DFT results

r2SCAN+rVV10 run on tetragonal CuAlSe₂(101) on top of hexagonal K₃Bi(10-10) finished: work of separation per unit area = 0.52 J m-2, d_min (film–substrate) = 2.70 Å, interface dipole = 1.96 eV
r2SCAN+rVV10 run on P63/mmc BN(0001) on Cmme Pb2OClF(001) finished: work of separation per unit area = 0.27 J m-2, d_min (film–substrate) = 2.51 Å, interface dipole = -0.16 eV